Simulation summary

1. H-passivated Si(111) surface with one H bonded to each top-layer Si, band of the antisymmetric deformation of CH3 bonded to N (the higher in wavenumber of 2 such; 3 modes per cell) at the reacting site after the step Si-H* + Hf(NEtMe)4 → Si-Hf(NEtMe)3* + HNEtMe, lateral cell size 1.2 nm²: DFT-PBEsol (remark: not checked against measurements; the product may have lower forms) infrared intensity per cell for polarization perpendicular to the surface 20 km/mol